DFT results

Compound & Symmetry & Case & Theory & Remark & Theoretical E$_{gap}$ [eV] & expt. \\
\hline
YNbO4 & I41/amd & - & N12-SX & - & 5.9 & YNbO4 (C2/c): optical gap 4.3 eV (luminescence excitation spectrum) \\
SnGeS2Se2 & Cm & sheet, 1 layer & HSE06+D3 & - & 1.2 & - \\
rhombohedral CaGa$_{2}$AsPO$_{7}$ & #146 & - & DD-r2SCANH & - & 6.4 & - \\
Ca2MgO3 & P-3m1 & (11-20) surface, 6.5 Å film & HSE & - & 3.6 & - \\
Ba2CaMgCd2P2As2 & Cm & - & MS0 & - & 1.2 & - \\
tetragonal zirconium platinum germanide Zr$_{2}$PtGe$_{2}$(100) surface & #127 & d$_{slab}$ = 6.5 Å & HSE & - & 0.5 & - \\
orthorhombic intermetallic Au$_{3}$Ag$_{4}$(010) surface & #71 & d$_{slab}$ = 8.2 Å & HSE12s & - & 0.0 & - \\
monoclinic lithium cadmium iodide LiCdI$_{3}$ & #12 & sheet, number of layers: 2 & r2SCAN-L & - & 3.1 & - \\
tetragonal HoAsO$_{4}$(110) surface & #141 & d$_{slab}$ = 7.5 Å & GGA-PBEsol & doubtful & 0.4 & - \\
tetragonal Ag$_{2}$HgGeTe$_{4}$ & #121 & - & HSE & - & 0.2 & - \\
alpha-quartz GeO$_{2}$ & #152 & - & HISS & - & 6.6 & band gap 6.6 eV (hexagonal, quartz type) \\
orthorhombic hafnium titanium vanadium oxide HfTiV$_{2}$O$_{8}$(010) surface & #65 & d$_{slab}$ = 9.9 Å & HSE & doubtful & 0.5 & - \\